Simulation summary

Compound; Symmetry; Case; Method; Remark; Result
ZrPt8; I4/mmm; -; r2SCAN+rVV10; -; volume 16 Å3/atom
monoclinic Ga7BN8; Cm, #8; -; HSE06; -; total magnetic moment per atom 0.0 Bohr magnetons per atom
orthorhombic La4AsTe3; Cmmm, #65; (010) surface; r2SCAN; -; surface energy 0.5 J/m²
Sr-åkermanite (strontium magnesium disilicate); P-42_1m, #113; -; HSE06; -; calculated minimum direct band gap 6.68 eV
ScTi2Sn; Cmcm; no spin; r2SCAN+rVV10; -; E_form -0.3 eV per atom
tetragonal Nd5Ni2Sb; I4/mcm, #140; -; r2SCAN; -; average formation energy E_f for a vacancy set 0.74 eV
orthorhombic NiRu2Al3; Cmmm, #65; (010) surface, no spin; r2SCAN; -; workfunction 4.8 eV
monoclinic strontium pyroborate; P2_1/c, #14; -; r2SCAN; -; K_0 78 GPa
cubic Os2NbGa; Fm-3m, #225; (211) surface; r2SCAN; -; surface energy 2.9 J/m²
Sr2O(CN2); R-3m; (10-14) surface; r2SCAN+rVV10; -; "electron affinity χ from a semilocal functional 0.31 eV; semi-local DFT ionization potential (IP) 4.31 eV"
monoclinic Ag2HgSnSeS3; Cm, #8; (110) surface; r2SCAN; -; surface energy 0.3 J/m²
tetragonal Ag2InBSe4; I-4, #82; -; r2SCAN; -; "ρ_calc 5.81 g cm⁻³; energy relative to the most stable decomposition products 32 meV atom⁻¹; cohesive energy (E_coh) 3.38 eV per atom"
orthorhombic ThSnGe; Cmcm, #63; -; r2SCAN+rVV10; -; calculated E_g 0.0 eV
NdBi2TiNbO9; P21; (112) surface; r2SCAN; -; surface energy 1.0 J/m²
orthorhombic ScAsTe; Pnma, #62; -; G0W0@r2SCAN; -; quasi-particle gap from single-shot GW 0.61 eV
La3BiO7; Cmcm; (110) surface; r2SCAN; may be polar; surface energy 1.0 J/m²
tetragonal Bi31OsO32Se16; P4mm, #99; -; r2SCAN; -; E_form -1.0 eV per atom
monoclinic ZnSn3Nb2O9; Cm, #8; -; r2SCAN; -; volume 14 Å3/atom
monoclinic Bi4MoSi5O18; Pm, #6; -; HSE06; -; "calculated minimum direct band gap 3.12 eV; ρ_calc 5.58 g cm⁻³; energy relative to the most stable decomposition products 58 meV atom⁻¹"
tetragonal BaCaTe4; P4/nbm, #125; -; the study of doping limits (r2SCAN+rVV10, against HSE06's band edges); -; "n-type dopability limit below the conduction-band minimum (CBM) 0.44 eV; p-type pinning energy relative to the VBM -1.09 eV; min(n-type doping limit below CBM, p-type doping limit above VBM) -1.09 eV"
cubic Tm4Ir7Ge6; Im-3m, #229; -; r2SCAN; 4f levels left out; calculated E_g 0.0 eV
orthorhombic Mg4(CN2)N2; Pnma, #62; (102) surface; r2SCAN; -; surface energy 1.3 J/m²
orthorhombic TaCoGe; Pnma, #62; -; r2SCAN; -; "ρ_calc 12.56 g cm⁻³; energy relative to the most stable decomposition products 111 meV atom⁻¹; cohesive energy (E_coh) 5.88 eV per atom; D(E_F) 0.22 per eV per atom"
monoclinic BaWN3; P2_1/c, #14; -; an optimally tuned hybrid (PBE-based, with a spin-orbit correction); -; calculated E_g,dir − E_g,fund (OT hybrid functional) 0.04 eV